First-principles data

According to r²SCAN, V2S3(10-11) in R-3c, no. 167 (9.3 Å film) has a surface energy of 0.90 J/m2.